Calculated properties

Compound; Space group; experimental value; Theory; Result
rock-salt ScSb; Fm-3m; -; LAK; N(E) within ~0.2 eV of EF 0.146 states/eV per atom
TiCl2; P-3m1; a = 3.56 Å (CdI2 type), density = 3.13 g/cm³ (298 K); PBE+D3(BJ); "lattice parameter a 3.244 Å; c 6.259 Å; ρ 3.458 g/cc; average nearest-neighbor distance 2.461 Å; shortest center-to-vertex distance in the Cl coordination polyhedron 2.461 Å; longest center-to-vertex distance in the Cl coordination polyhedron 2.461 Å"